First-principles data

When the gas-phase reaction W(NMe2)5 → W(NMe2)4 + NMe2 is calculated with a collision-limit estimate on PBE0-D3(BJ) (remark: not checked against measurements), the log₁₀ of the upper-bound high-pressure-limit rate coefficient in s⁻¹ at 200 °C is -0.2, the log₁₀ of the upper-bound high-pressure-limit rate coefficient in s⁻¹ at 300 °C is 3.2 and the log₁₀ of the upper-bound high-pressure-limit rate coefficient in s⁻¹ at 400 °C is 5.7.
We ran a collision-limit estimate on ωB97M(2)//PBE0-D3(BJ) on the gas-phase reaction HfI2 → HfI + I (remark: not checked against measurements; spin-orbit coupling is treated only roughly) and found that its log₁₀ of the upper-bound high-pressure-limit rate coefficient in s⁻¹ at 200 °C is -25.6, its log₁₀ of the upper-bound high-pressure-limit rate coefficient in s⁻¹ at 300 °C is -18.2 and its log₁₀ of the upper-bound high-pressure-limit rate coefficient in s⁻¹ at 400 °C is -13.0.
When the gas-phase reaction RhCl(cod) → RhCl + cod (cod: 1,5-cyclooctadiene) is calculated with a collision-limit estimate on CCSD(T)//PBE0-D3(BJ) (remark: not checked against measurements; spin-orbit coupling is treated only roughly), the log₁₀ of the upper-bound high-pressure-limit rate coefficient in s⁻¹ at 200 °C is -20.6, the log₁₀ of the upper-bound high-pressure-limit rate coefficient in s⁻¹ at 300 °C is -13.6 and the log₁₀ of the upper-bound high-pressure-limit rate coefficient in s⁻¹ at 400 °C is -8.7.
When the gas-phase reaction YCl2(SH) → YCl2 + SH is calculated with a collision-limit estimate on CCSD(T)//PBE0-D3(BJ) (remark: not checked against measurements), the log₁₀ of the upper-bound high-pressure-limit rate coefficient in s⁻¹ at 200 °C is -25.9, the log₁₀ of the upper-bound high-pressure-limit rate coefficient in s⁻¹ at 300 °C is -18.4 and the log₁₀ of the upper-bound high-pressure-limit rate coefficient in s⁻¹ at 400 °C is -13.1.
We ran a collision-limit estimate on r2SCAN-D4//PBE0-D3(BJ) on the gas-phase reaction Sr(NH2)2 → Sr(NH2) + NH2 (remark: not checked against measurements) and found that its log₁₀ of the upper-bound high-pressure-limit rate coefficient in s⁻¹ at 200 °C is -15.1, its log₁₀ of the upper-bound high-pressure-limit rate coefficient in s⁻¹ at 300 °C is -9.6 and its log₁₀ of the upper-bound high-pressure-limit rate coefficient in s⁻¹ at 400 °C is -5.7.
When the gas-phase reaction Zr(NMe2)3(SMe) → Zr(NMe2)3 + SMe is calculated with a collision-limit estimate on ωB97M(2)//PBE0-D3(BJ) (remark: not checked against measurements), the log₁₀ of the upper-bound high-pressure-limit rate coefficient in s⁻¹ at 200 °C is -23.0, the log₁₀ of the upper-bound high-pressure-limit rate coefficient in s⁻¹ at 300 °C is -15.7 and the log₁₀ of the upper-bound high-pressure-limit rate coefficient in s⁻¹ at 400 °C is -10.6.
We ran a collision-limit estimate on r2SCAN-D4//PBE0-D3(BJ) on the gas-phase reaction SiH3(SH) → SiH3 + SH (remark: not checked against measurements) and found that its log₁₀ of the upper-bound high-pressure-limit rate coefficient in s⁻¹ at 200 °C is -21.5, its log₁₀ of the upper-bound high-pressure-limit rate coefficient in s⁻¹ at 300 °C is -14.7 and its log₁₀ of the upper-bound high-pressure-limit rate coefficient in s⁻¹ at 400 °C is -10.0.
When the gas-phase reaction GeMe3(NHtBu) → GeMe3 + NHtBu is calculated with a collision-limit estimate on PBE0-D3(BJ) (remark: not checked against measurements), the log₁₀ of the upper-bound high-pressure-limit rate coefficient in s⁻¹ at 200 °C is -16.3, the log₁₀ of the upper-bound high-pressure-limit rate coefficient in s⁻¹ at 300 °C is -10.0 and the log₁₀ of the upper-bound high-pressure-limit rate coefficient in s⁻¹ at 400 °C is -5.6.